Q: What does r2SCAN give for an O atom (neighbours Ga at 1.84 Å (which has 4 O), Zn at 1.94 Å (4 O), In at 2.06 Å (3 O); 2.83 Å from the defect) at an O vacancy holding one H (charge 0; as H on metal; the missing O was bonded to 2 In and 2 Zn; nearest metals Zn at 1.9 Å, In at 2.0 Å, In at 2.5 Å, Zn at 2.8 Å and In at 3.5 Å) in melt-quenched amorphous InGaZnO₄ (quench rate 270 K/ps) (remark: a learned potential made the glass; this form is never the stable one in HSE06)?
A: The site-projected s spin magnetisation (PAW sphere) is 0.006 electrons and the p-orbital spin population in the atom's PAW sphere is 0.069 electrons.